Calculated properties

Task: estimate the PBEsol result for a neutral Na interstitial in NaY3SiS7 [P63] (24-atom cell).
Answer: calculated maximum gap around the Fermi energy 1.880 eV and calculated gap between the highest occupied and lowest unoccupied levels 0.000 eV

Q: What does vdW-DF-cx give for a (1 1 0)-oriented tetragonal ordered Mg$_{0.5}$Zn$_{0.5}$La surface [P4/mmm] (10.7 Å thick layer)?
A: The DOS within ~0.2 eV of E$_F$ is 0.959 states/eV per atom.

Q: What does r2SCAN+D3(BJ) give for phosphorus on the sulfur site (site 3 of 6) in monoclinic Sb$_3$AsS$_6$ [P2$_1$/m] (1 out of 24)?
A: The substitution energy E$_{sub}$ is 1.4 eV.

Task: estimate the r2SCAN result for calcium on the magnesium site (next to 4 Pt and 4 Rh) in trigonal Mg-Rh-Pt compound Mg$_3$RhPt$_2$ [P$\bar{3}$m1] (1 out of 24).
Answer: substitution energy E$_{sub}$ 0.9 eV

Task: estimate the rev-vdW-DF2 result for neutral hydrogen at an interstitial site in trigonal tin platinum sulfide (SnPtS$_4$) [P$\bar{3}$m1] (36 atoms per supercell) (remark: doubtful).
Answer: total magnetic moment per cell 0.004 μB and largest atomic spin magnetic moment 0.000 μB

Q: What does r2SCAN give for a film with its surfaces parallel to the (110) planes of Ba-Zn compound Ba$_2$Zn (thickness ≈ 12 Å, Ca substituted for the outermost Ba)?
A: The workfunction is 2.9 eV.

Task: estimate the PBEsol result for a film with its surfaces parallel to the (010) planes of Mn-Fe-Co compound Mn$_3$Fe$_2$Co (film thickness ~8 Å, plane indexed on the ordered lattice, Ni replacing the outermost Mn atoms) (remark: doubtful).
Answer: DOS within ~0.2 eV of E$_F$ 1.297 states/eV per atom

Q: What does r2SCAN give for a (1 0 0)-oriented orthorhombic Sc$_3$Se$_2$S surface [Immm] (9.4 Å thick layer)?
A: The workfunction is 3.0 eV.

Task: estimate the PBEsol result for a neutral C vacancy (site 2 of 2) in Ti4C3O [Cmmm] (32-atom cell, from the pure elements).
Answer: formation enthalpy 0.9 eV

Task: estimate the r2SCAN+SOC result for a (1 0 0)-oriented monoclinic Ru-Cu compound RuCu$_5$ surface [C2/m] (7.7 Å thick layer).
Answer: workfunction 4.7 eV

Task: estimate the MACE-MPA-0 (machine-learned potential) result for V2MoCr [Fm-3m].
Answer: E$_f$ -0.1 eV atom⁻¹

Q: What does r2SCAN give for MgY2Rh3 [P-3m1]?
A: The DOS within ~0.4 eV of E$_F$ is 0.335 states/eV per atom.

Task: estimate the PET-OMat-S (machine-learned potential) result for a (0001)-oriented trigonal Au-Zn-Ga compound Au$_2$ZnGa$_2$ surface [P$\bar{3}$m1] (5.3 Å thick layer).
Answer: surface formation energy 0.4 J/m2

Q: What does HSE06 give for Zr2Pd2InBi [I-42d]?
A: The direction-averaged hole mass m$_h$ (harmonic mean) is 0.515 m0.

Q: What does MGGAC give for a neutral aluminum monovacancy (site 2 of 5) in monoclinic indium gallium aluminum arsenide (InGa$_2$Al$_5$As$_8$) [Cm] (32 atoms per supercell) (remark: doubtful: the moment doesn't fit the electron count, so bands are partly filled on this k-mesh)?
A: The total magnetic moment per cell is 1.245 μB and the largest atomic spin magnetic moment is 0.323 μB.

Q: What does rVV10 give for a neutral tantalum monovacancy in trigonal Sn$_2$TaS$_3$Se$_3$ [P3m1] (36-atom cell, μ$_i$ = μ$_i$(pure element))?
A: The formation enthalpy is 2.5 eV.

Task: estimate the MS1 result for a neutral vanadium antisite on the niobium site in cubic Nb-V-Mo compound NbVMo$_2$ [Fm$\bar{3}$m] (32-atom cell, μ$_i$ = μ$_i$(pure element)) (remark: doubtful: it includes the strain energy of another functional's geometry).
Answer: formation enthalpy -0.1 eV

Task: estimate the HSE06 result for a neutral magnesium monovacancy in tetragonal rubidium magnesium antimonide (RbMg$_4$Sb$_3$) [P4/mmm] (32-atom cell, μ$_i$ = μ$_i$(pure element)) (remark: doubtful: it includes the strain energy of another functional's geometry).
Answer: formation enthalpy 2.7 eV

Q: What does HSE06 give for rhombohedral Ga$_2$In$_3$As$_4$Sb [R3m]?
A: The calculated gap between the highest occupied and lowest unoccupied levels is 0.000 eV.

Task: estimate the HSE06 result for strontium on the barium site in orthorhombic barium magnesium lanthanum oxide (BaMgLa$_2$O$_5$) [Immm] (1 out of 5).
Answer: calculated maximum gap around the Fermi energy 4.467 eV and calculated gap between the highest occupied and lowest unoccupied levels 4.467 eV

Task: estimate the HSE06 result for NaSnF2Cl [P21/m].
Answer: calculated minimum vertical band gap 4.696 eV

Task: estimate the PBEsol result for a neutral hafnium monovacancy in tetragonal ordered Hf$_{0.5}$Ti$_{0.5}$Rh$_3$ [P4/mmm] (32-atom cell, μ$_i$ = μ$_i$(pure element)).
Answer: formation enthalpy 5.6 eV

Q: What does EV93 give for the (11$\bar{2}$0) facet of hexagonal tantalum niobium vanadium nitride (TaNb$_2$VN$_4$) [P$\bar{6}$m2] (5.8 Å thick layer) (remark: doubtful)?
A: The net magnetic moment μ is 0.1 μB/atom.

Task: estimate the MGGAC result for orthorhombic WGeSi [Fmm2].
Answer: DOS within ~0.4 eV of E$_F$ 0.149 states/eV per atom

Q: What does HSE06 give for tantalum on the niobium site in Cr3Si-type RhNb$_3$ (1 out of 24) (remark: doubtful: it includes the strain energy of another functional's geometry)?
A: The substitution energy E$_{sub}$ is -0.1 eV.

Task: estimate the PET-OMat-S (machine-learned potential) result for monoclinic Zn$_4$CdS$_2$Te$_3$ [Cm].
Answer: G$_H$ 23.20 GPa, Young's modulus E in the Hill approximation 59.86 GPa, Poisson's ratio (Hill) 0.290, longitudinal sound speed in the polycrystalline material 3.920 km/s, shear sound speed (polycrystalline) 2.131 km/s and Debye temperature from elastic wave velocities 236.9 K

Q: What does r2SCAN+D3(BJ) give for the (1 1 0) facet of cubic magnesium gold antimonide (MgAuSb) [F$\bar{4}$3m] (13.7 Å thick layer)?
A: The surface formation energy is 0.9 J/m2.

Q: What does PBEsol give for neutral hydrogen at an interstitial site in tetragonal Co-Pd-Zn compound CoPd$_6$Zn [P4/mmm] (32-atom cell, μ$_i$ = μ$_i$(pure element))?
A: The formation enthalpy is -0.2 eV.

Task: estimate the PBEsol result for tetragonal copper nickel telluride (CuNi$_5$Te$_8$) [I$\bar{4}$m2].
Answer: DOS within ~0.4 eV of E$_F$ 0.615 states/eV per atom

Q: What does PET-OMat-S (machine-learned potential) give for a (1 1 0)-oriented monoclinic Ta-Nb compound Ta$_8$Nb$_3$ surface [C2/m] (8.9 Å thick layer)?
A: The surface formation energy is 2.4 J/m2.

Task: estimate the HSE06 result for orthorhombic ordered MgS$_{0.6}$Te$_{0.4}$ [Immm] (remark: doubtful).
Answer: electron band mass 0.27 m0

Task: estimate the PBEsol result for a neutral P vacancy (site 3 of 4) in Au4InP10 [R3m] (30-atom cell).
Answer: DOS within ~0.4 eV of E$_F$ 0.262 states/eV per atom